| Crystal | Symmetry | Case | Theory | Result | expt. |
|---|---|---|---|---|---|
| strontium mercury sulfide (SrHgS₂) | C2/m, no. 12 | - | HSE06 | calculated least direct gap 3.82 eV; density 4.28 g/cm³; energy above competing phases 36 meV/atom | - |
| K₄ZnBi₂ intermetallic | R3̄m, no. 166 | temperature: 300 | Boltzmann equation in PET-MAD, on a structure that the potential relaxed and DFT didn't | share of the lattice thermal conductivity that is tunnelling between modes at 300 K by the Boltzmann equation in a learned potential 12 %; share of the heat-carrying phonons' scattering that is by four-phonon collisions at 300 K by the Boltzmann equation in a learned potential 17 %; free path beyond which half of the heat is carried at 300 K by the Boltzmann equation in a learned potential 12.6 nm | - |
| BaAuGe | P63/mmc | - | r²SCAN, for the best-conducting or the mean polarisation | energy of the lowest plasmon for the best-conducting or the mean polarisation 2.92 eV | - |
| lithium copper tantalum oxide (Li₂CuTaO₄) | P2/c, no. 13 | - | r²SCAN | formation energy -2.24 eV per atom | - |
| valentinite (antimony trioxide) | - | - | HSE06 | calculated least direct gap 2.91 eV | optical gap 3.3 eV (orthorhombic) |
| CuTi2Se4 | C2/m | - | r²SCAN+rVV10 | calculated band gap 0.00 eV | - |
| Cl1 N1 Sc2 | P6₃/mmc, no. 194 | - | r²SCAN+rVV10 | calculated band gap 0.00 eV | - |
| KBiS2 | R-3m | - | r²SCAN | calculated Kane energy of the transition across the least direct gap 0.38 eV; calculated height of the onset of absorption above the band gap 0.57 eV | - |
| lithium magnesium palladium germanide (Li₅Mg₃Pd₅Ge₅) | R3m, no. 160 | - | r²SCAN | width of the clear window above the lowest plasmon 0.00 eV; width of the hyperbolic range of photon energy 0.00 eV; chroma C* 53; lightness L* 92; redness a* -11; yellowness b* 52 | - |
| barium oxide | Cmcm, no. 63 | - | DD-r²SCANH with spin-orbit coupling | calculated band gap 4.57 eV | BaO (Fm-3m): band gap 3.9 eV |
| CsAgI2 | I-4m2 | - | r²SCAN+rVV10 | volume 40.3 Å³ per atom | - |
| F1 Lu1 Se1 | Pnma, no. 62 | - | r²SCAN | calculated band gap 2.93 eV | - |
| sodium silver bromide (Na₃AgBr₄) | Pm3̄m, no. 221 | - | r²SCAN+rVV10 | volume 24.9 Å³ per atom | - |
| Cl1 F1 K1 | I4/mmm, no. 139 | - | HSE06 | static dielectric constant 7.2 | - |
| PbHfS3 | Pnma | - | r²SCAN+rVV10 | electron effective mass 0.72 electron masses | - |
| potassium barium bismuth oxide (KBaBi₂O₆) | Fm3̄m, no. 225 | - | r²SCAN | density 7.36 g/cm³; energy above competing phases -3 meV/atom; cohesive energy 4.11 eV/atom; states at Fermi level 0.07 per eV per atom | - |